Simulation summary

wurtzite gallium mononitride (P6_3mc, #186), complex of Ga-site Al and N-site F, q = 0; r²SCAN; Bader charge of one Ga atom 3.0 Å from the defect center 1.04 e; Bader charge of one N atom 3.2 Å from the defect center -1.60 e; 2-atom average of the N net atomic charge (Bader) at 3.3 Å from the defect center -1.60 e; Bader charge of one Ga atom 3.5 Å from the defect center 1.61 e; Bader charge of one Ga atom 3.7 Å from the defect center 1.61 e; Bader charge of one N atom 3.7 Å from the defect center -1.64 e
zinc-blende gallium monoarsenide (F-43m, #216), complex of As-site N and As-site Se, q = +1; r²SCAN; Bader charge of one Ga atom 4.4 Å from the defect center 0.71 e; Bader charge of one Ga atom 5.1 Å from the defect center 0.67 e; 4-atom average of the As net atomic charge (Bader) at 5.2 Å from the defect center -0.67 e